Simulation summary

HSE06 gives Cs2UI5Br in I4mm a largest spin moment on one atom of 1.962 μB.
r2SCAN gives a neutral H interstitial in AgNCO in R3m (32-atom cell) a computed widest gap near the Fermi level of 1.449 eV and a computed gap between filled and empty levels of 0.626 eV.
HISS predicts that V in Im-3m has a density of states within about 0.2 eV of the Fermi level of 1.299 states/eV per atom and a mean Fermi velocity of 5.221 10⁵ m/s.
LDA gives Ge substituting for Ga (site 2 of 3) in Y2Pt3PdGa4 in C222 (1 in 12) (remark: doubtful: it includes the strain energy of another functional's geometry) a substitution energy of 0.15 eV.
r2SCAN+D3(BJ)-ATM+SOC predicts that the (1 0 0) Y2Sb surface in I4/mmm (8.7 Å thick) (remark: doubtful: it includes the strain energy of another functional's geometry) has a surface energy of 1.12 J/m2.
SCAN0 predicts that Y2Sc3InN6 in Pmm2 has a computed widest gap near the Fermi level of 2.483 eV and a computed gap between filled and empty levels of 2.483 eV.
AM05 predicts that Ta2WMo in F-43m has a density of states within about 0.4 eV of the Fermi level of 0.738 states/eV per atom.
rVV10 gives a sheet of ZrNb2Te6 in C2/m (2 layers) a cleavage energy of 0.56 J/m2.
LDA predicts that Ir substituting for Co (site 3 of 5) in RuCo in P3m1 (20% Ir) has a density of states within about 0.4 eV of the Fermi level of 1.172 states/eV per atom, a spin polarisation near the Fermi level of -4.98 %, a net spin moment of the cell of 4.43 μB and a largest spin moment on one atom of 1.355 μB.
HSE12s gives the (1 0 0) SrMgZnGa2 surface in I-4m2 (8.7 Å thick) (remark: doubtful: it includes the strain energy of another functional's geometry) a surface energy of 0.92 J/m2.
r2SCAN+D3(BJ)-ATM predicts that the (11-20) ScSH surface in P-6m2 (5.2 Å thick) has an ionization energy of 4.92 eV.
HSE06 predicts that Sr3Ti2SnO9 in P-3m1 has a computed widest gap near the Fermi level of 4.146 eV and a computed gap between filled and empty levels of 4.146 eV.
PBEsol gives neutral iodine on the bismuth site (I_Bi) in LaBi2O4I in P4/mmm (32-atom simulation cell, with respect to the elemental phases) a formation energy of 2.74 eV.
HISS gives the (0 0 1) Ni3Si4 surface in C2/m (17.9 Å thick) a density of states within about 0.2 eV of the Fermi level of 0.212 states/eV per atom.
BLYP predicts that the (1 1 0) AgInHfS3 surface in Cmcm (7.0 Å thick) has an ionization energy of 4.84 eV.
r2SCAN gives zinc at the titanium position (Zn_Ti) in cubic perovskite SrTiO3 (1 in every 8 substituted) a lattice constant a of 3.914 Å, a mean distance from the doped site to its 6 nearest neighbours of 2.011 Å and a change in volume per atom of 0.514 %.
r2SCAN gives Sc4BiSe3 in Pmmm a density of states within about 0.4 eV of the Fermi level of 0.582 states/eV per atom.
HISS gives a (110)-oriented film of Sr2Au2Bi (~14 Å thick, indexed on the ordered crystal's axes, outermost Sr replaced by La) (remark: doubtful) a work function of 2.84 eV.
mBEEF gives Pt substituting for Co in V2Mn3CoSi2 in R3m (1 in 4) a density of states within about 0.4 eV of the Fermi level of 0.508 states/eV per atom.
PET-MAD-S 1.6 (machine-learned potential) predicts that Ge4Sn5SiC6 in Cm has a transverse speed of sound in a polycrystal of 3.321 km/s and an elastic Debye temperature of 429.1 K.
r2SCAN predicts that Ta2Nb4CN5 in C2/m has a volume of 10.7 Å³/atom.
MS1 gives Sr2Pt3AgGe4 in C222 a density of states within about 0.4 eV of the Fermi level of 0.444 states/eV per atom.
HSE03 predicts that Ti3V3Pt2 in R32 has a bulk modulus of 209 GPa.
HSE06 predicts that Na2FeSe2 in Ibam (remark: not the ground state; doubtful: the run may have ended in a false, metastable or unconverged electronic or spin state) has a computed widest gap near the Fermi level of 1.833 eV and a computed gap between filled and empty levels of 1.833 eV.